DFT results

amorphous In-Ga-Zn oxide (In:Ga:Zn = 2:2:1), Ga atom (neighbours O at 1.82, 1.83, 1.86 and 1.91 Å; nearest metal Zn at 3.00 Å), defect-free, quenched sample 8 by r2SCAN ΔSCF (remark: not checked against measurements; a learned potential made the glass) => core-level Ga 2p binding-energy shift (relative to its element's mean in the defect-free film) 0.07 eV
a-InGaZnO (In:Ga:Zn = 2:1:1), Ga atom (with a share of the trapped electrons; neighbours O at 1.89, 1.90 and 1.96 Å; nearest metal In at 2.87 Å; 1.43 Å from the defect) at an O vacancy (charge 0; the missing O was bonded to 1 In, 1 Ga and 1 Zn; nearest metals Ga at 1.4 Å, In at 1.8 Å, Zn at 2.0 Å, In at 3.6 Å and In at 3.8 Å) by LAK ΔSCF on r2SCAN geometries (remark: not checked against measurements; a learned potential made the glass) => core-level Ga 2p binding-energy shift (relative to its element's mean in the defect-free film) -0.55 eV
amorphous InGaZnO₄ (a-InGaZnO₄), nearest metal to an H on metal at interstitial H (charge -1) by r2SCAN ΔSCF (remark: not checked against measurements; a learned potential made the glass; without the cell's charged background, about 0.2 eV higher per unit of positive charge; some sites aren't minima in HSE06; some sites include a lasting rearrangement of the glass; most sites probably have a lower form) => core-level Ga 2p binding-energy shift (relative to its element's mean in the defect-free film, mean over 17 sites where that is Ga) -0.18 eV, core-level Ga 2p binding-energy shift (relative to its element's mean in the defect-free film, lowest of 17 sites where that is Ga) -0.47 eV, core-level Ga 2p binding-energy shift (relative to its element's mean in the defect-free film, highest of 17 sites where that is Ga) 0.47 eV, core-level Ga 2p binding-energy shift (relative to its element's mean in the defect-free film, mean over the 8 sites where it's bonded to 3 O and 1 H) -0.07 eV, core-level Ga 2p binding-energy shift (relative to its element's mean in the defect-free film, mean over the 7 sites where it's bonded to 4 O and 1 H) -0.24 eV
amorphous In-Ga-Zn oxide (In:Ga:Zn = 1:3:6), Ga atom (neighbours O at 1.83, 1.91, 1.93, 1.99 and 2.08 Å; nearest metal Zn at 2.74 Å), defect-free, quenched sample 4 by r2SCAN ΔSCF (remark: not checked against measurements; a learned potential made the glass) => core-level Ga 2p binding-energy shift (relative to its element's mean in the defect-free film) 0.00 eV
α-gallium(III) nitride, fluorine on the nitrogen site next to interstitial fluorine, charge +1, atom: Ga with 3 N at 1.90 to 1.91 Å and 1 F at 1.93 Å, 1.9 Å from the defect by HSE06 ΔSCF on r2SCAN geometries (remark: such values missed their lab check, which had only other elements) => core-level Ga 2p binding-energy shift (relative to the perfect crystal) 1.05 eV
amorphous Ga2O3, Ga atom (with a share of the trapped electrons; neighbours O at 1.88, 1.96 and 2.02 Å; nearest metal Ga at 2.51 Å; 1.89 Å from the defect) at an O vacancy (charge 0; the missing O was bonded to 3 Ga; nearest metals Ga at 1.2 Å, Ga at 1.9 Å, Ga at 2.5 Å, Ga at 3.3 Å and Ga at 3.4 Å) by r2SCAN ΔSCF (remark: not checked against measurements; a learned potential made the glass; includes a lasting rearrangement of the glass) => core-level Ga 2p binding-energy shift (relative to its element's mean in the defect-free film) 0.14 eV
a-InGaZnO (In:Ga:Zn = 2:3:1), Ga atom (neighbours O at 1.89, 1.90, 1.90 and 2.00 Å; H at 1.69 Å; nearest metal Ga at 2.87 Å; 1.69 Å from the defect) at an O vacancy holding one H (charge -1; as H on metal; the missing O was bonded to 1 In and 2 Ga; nearest metals Ga at 2.0 Å, In at 2.1 Å, Ga at 2.2 Å, Ga at 2.6 Å and Ga at 3.4 Å) by HSE06 ΔSCF on r2SCAN geometries (remark: not checked against measurements; a learned potential made the glass; it may ionize in a larger cell; metals trap two of the electrons, and in HSE06 such forms are almost never as stable as charge +1; without the cell's charged background, about 0.2 eV higher per unit of positive charge) => core-level Ga 2p binding-energy shift (relative to its element's mean in the defect-free film) -0.22 eV
amorphous gallium-zinc oxide (2:1 Ga:Zn), random atom, no defects by r2SCAN ΔSCF (remark: not checked against measurements; a learned potential made the glass) => core-level Ga 2p binding-energy shift (relative to its element's mean in the defect-free film, mean over 4 sites) -0.16 eV, core-level Ga 2p binding-energy shift (relative to its element's mean in the defect-free film, lowest of 4 sites) -0.49 eV, core-level Ga 2p binding-energy shift (relative to its element's mean in the defect-free film, highest of 4 sites) 0.27 eV, scatter (1σ) of the core-level Ga 2p binding-energy shift (over 4 sites) 0.31 eV, core-level O 1s binding-energy shift (relative to its element's mean in the defect-free film, mean over 16 sites) -0.09 eV, core-level O 1s binding-energy shift (relative to its element's mean in the defect-free film, lowest of 16 sites) -0.77 eV
ZB gallium(III) arsenide, yttrium on the gallium site, charge 0, atom: Ga with 4 As at 2.43 to 2.46 Å, 4.1 Å from the defect by PBEsol ΔSCF on r2SCAN geometries (remark: such values missed their lab check, which had only other elements; one k-point can split like atoms by about 0.3 eV) => core-level Ga 2p binding-energy shift (relative to the perfect crystal) 0.00 eV
coherently strained GaP on (001) silicon, Ga atom (bonded to 4 P at 2.36 Å; 8.2 Å into the GaP from the interface) in a stack by HSE06 ΔSCF (remark: atoms' shifts narrowly missed their lab check; one small model of the interface) => core-level Ga 2p binding-energy shift (relative to the mean line inside the GaP) 0.00 eV
a-InGaZnO (In:Ga:Zn = 3:1:2), Ga atom (neighbours O at 1.81, 1.87, 1.87 and 1.91 Å; nearest metal Zn at 2.99 Å), defect-free, melt-quenched sample 7 by HSE06 ΔSCF on r2SCAN geometries (remark: not checked against measurements; a learned potential made the glass) => core-level Ga 2p binding-energy shift (relative to its element's mean in the defect-free film) 0.30 eV
amorphous In-Ga oxide (In:Ga = 1:5), metal with a share of the trapped electrons at interstitial H (charge -1; with two electrons trapped on metals) by r2SCAN ΔSCF (remark: not checked against measurements; a learned potential made the glass; without the cell's charged background, about 0.2 eV higher per unit of positive charge; some sites include a lasting rearrangement of the glass; most sites are probably less stable than at charge +1) => core-level Ga 2p binding-energy shift (relative to its element's mean in the defect-free film, mean over 5 sites where that is Ga) -0.54 eV, core-level Ga 2p binding-energy shift (relative to its element's mean in the defect-free film, lowest of 5 sites where that is Ga) -0.67 eV, core-level Ga 2p binding-energy shift (relative to its element's mean in the defect-free film, highest of 5 sites where that is Ga) -0.30 eV, core-level In 3d binding-energy shift (relative to its element's mean in the defect-free film, mean over 8 sites where that is In) -0.41 eV, core-level In 3d binding-energy shift (relative to its element's mean in the defect-free film, lowest of 8 sites where that is In) -0.63 eV, core-level In 3d binding-energy shift (relative to its element's mean in the defect-free film, highest of 8 sites where that is In) -0.20 eV
amorphous indium-gallium oxide (3:1 In:Ga), Ga atom (neighbours O at 1.81, 1.85 and 1.86 Å; H at 1.64 Å; nearest metal In at 3.07 Å; 1.63 Å from the defect) at an O vacancy holding one H (charge -1; as H on metal; the missing O was bonded to 3 In and 1 Ga; nearest metals Ga at 1.6 Å, In at 2.3 Å, In at 2.6 Å, In at 3.0 Å and In at 3.6 Å) by LAK ΔSCF on r2SCAN geometries (remark: not checked against measurements; a learned potential made the glass; it may ionize in a larger cell; metals trap two of the electrons, and in HSE06 such forms are almost never as stable as charge +1; without the cell's charged background, about 0.2 eV higher per unit of positive charge) => core-level Ga 2p binding-energy shift (relative to its element's mean in the defect-free film) 0.07 eV
a-InGaZnO (In:Ga:Zn = 3:1:1), Ga atom (with a share of the trapped electrons; neighbours O at 1.85, 1.87 and 1.98 Å; nearest metal In at 2.67 Å; 4.91 Å from the defect) at an O vacancy holding one H (charge -1; as H on metal; the missing O was bonded to 3 In and 1 Ga; nearest metals Ga at 1.7 Å, In at 2.4 Å, In at 2.6 Å, In at 2.9 Å and In at 3.4 Å) by HSE06 ΔSCF on r2SCAN geometries (remark: not checked against measurements; a learned potential made the glass; it may ionize in a larger cell; metals trap two of the electrons, and in HSE06 such forms are almost never as stable as charge +1; includes a lasting rearrangement of the glass; without the cell's charged background, about 0.2 eV higher per unit of positive charge) => core-level Ga 2p binding-energy shift (relative to its element's mean in the defect-free film) -0.90 eV
amorphous gallium-zinc oxide (5:1 Ga:Zn), Ga atom (with a share of the trapped electrons; neighbours O at 1.85, 1.88 and 1.91 Å; nearest metal Ga at 2.48 Å; 3.45 Å from the defect) at interstitial H (charge -1; as a hydroxyl; nearest metals Ga at 2.6 Å, Zn at 2.7 Å, Ga at 3.1 Å, Ga at 3.2 Å and Ga at 3.3 Å) by LAK ΔSCF on r2SCAN geometries (remark: not checked against measurements; a learned potential made the glass; metals trap two of the electrons, and in HSE06 such forms are almost never as stable as charge +1; includes a lasting rearrangement of the glass; without the cell's charged background, about 0.2 eV higher per unit of positive charge) => core-level Ga 2p binding-energy shift (relative to its element's mean in the defect-free film) -0.55 eV
amorphous gallium-zinc oxide (1:1 Ga:Zn), metal with a share of the trapped electrons at an O vacancy holding one H (charge -1; with two electrons trapped on metals) by HSE06 ΔSCF on r2SCAN geometries (remark: not checked against measurements; a learned potential made the glass; without the cell's charged background, about 0.2 eV higher per unit of positive charge; most sites are probably less stable than at charge +1) => core-level Ga 2p binding-energy shift (relative to its element's mean in the defect-free film, mean over 8 sites where that is Ga) -0.69 eV, core-level Ga 2p binding-energy shift (relative to its element's mean in the defect-free film, lowest of 8 sites where that is Ga) -1.20 eV, core-level Ga 2p binding-energy shift (relative to its element's mean in the defect-free film, highest of 8 sites where that is Ga) -0.37 eV, core-level Zn 2p binding-energy shift (relative to its element's mean in the defect-free film, mean over 4 sites where that is Zn) -0.07 eV, core-level Zn 2p binding-energy shift (relative to its element's mean in the defect-free film, lowest of 4 sites where that is Zn) -0.55 eV, core-level Zn 2p binding-energy shift (relative to its element's mean in the defect-free film, highest of 4 sites where that is Zn) 0.29 eV